DFT results

orthorhombic Hf1 O8 Sn3 (Pmmm) | r2SCAN | density 7.50 g/cm³ | energy above competing phases 12 meV/atom | cohesive energy 5.58 eV/atom
tetragonal Bi2 Ca1 N5 Sr1 Zr10 (P-4m2) | r2SCAN | density 6.85 g/cm³ | energy above competing phases 36 meV/atom | cohesive energy 5.98 eV/atom | states at Fermi level 0.46 per eV per atom
rhombohedral Li2 Rb1 Te1 (R3m) | r2SCAN+rVV10 | density 2.93 g/cm³ | energy above competing phases 167 meV/atom | cohesive energy 2.42 eV/atom | states at Fermi level 0.05 per eV per atom
cubic Ba3 Bi4 I12 Sr9 (Pm-3n) | r2SCAN+rVV10 | density 4.77 g/cm³ | cohesive energy 3.56 eV/atom
hP12-WB2 (P63/mmc) | r2SCAN | density 12.46 g/cm³ | cohesive energy 7.10 eV/atom | states at Fermi level 0.25 per eV per atom [expt.: WB2 (phase not stated): density 13 g/cm³]
ScInSe2 (R-3m) | r2SCAN+rVV10 | density 5.27 g/cm³ | energy above competing phases 36 meV/atom | cohesive energy 4.43 eV/atom
triclinic Ag1 Ga5 Se8 (P1) | r2SCAN+rVV10 | density 5.29 g/cm³ | energy above competing phases 9 meV/atom | cohesive energy 3.48 eV/atom
CaRh4As2 (P42/mnm) | r2SCAN | density 8.80 g/cm³ | energy above competing phases 35 meV/atom | cohesive energy 4.91 eV/atom | states at Fermi level 0.51 per eV per atom
hexagonal Ga5 Pt6 Tl1 (P-62m) | r2SCAN | density 13.59 g/cm³ | energy above competing phases 22 meV/atom | cohesive energy 4.80 eV/atom | states at Fermi level 0.23 per eV per atom
rock-salt MgSe (Fm-3m) | LDA | density 4.37 g/cm³ | energy above competing phases -647 meV/atom [expt.: density 4.21 g/cm³ (rock salt)]
LaRu2Si (Cmcm) | vdW-DF-cx | density 8.22 g/cm³ | energy above competing phases 34 meV/atom | states at Fermi level 0.65 per eV per atom
tetragonal Bi6 O4 Sr13 (P4/mmm) | r2SCAN | density 5.71 g/cm³ | energy above competing phases 41 meV/atom | cohesive energy 3.88 eV/atom | states at Fermi level 0.02 per eV per atom
triclinic Al4 S11 Si2 Te3 Tl8 (P1) | r2SCAN+rVV10 | density 5.46 g/cm³ | cohesive energy 3.80 eV/atom
cubic B3 Mo1 Ni10 (Fm-3m) | r2SCAN | density 8.54 g/cm³ | energy above competing phases 52 meV/atom | cohesive energy 5.23 eV/atom | states at Fermi level 0.56 per eV per atom
Fe3CoAlSi3 (R3) | r2SCAN | density 6.26 g/cm³ | energy above competing phases 39 meV/atom | cohesive energy 4.85 eV/atom | states at Fermi level 0.27 per eV per atom
tetragonal Ba1 N2 Zr1 (P4/nmm) | r2SCAN+rVV10 | density 5.88 g/cm³ | energy above competing phases -135 meV/atom | cohesive energy 6.03 eV/atom